{"formula": "ordered PbGe0.5Si0.5O4", "sg": "#115", "xc": "PET-OMat-S (machine-learned potential)", "lowest optical phonon frequency at Γ (imaginary shown as negative) [cm⁻¹]": -171.8}
{"formula": "ordered Hf0.5Ti0.5O2", "sg": "#119", "case": "+1% biaxial strain in the (110) plane", "xc": "SCAN", "electron effective mass [m₀]": 0.83}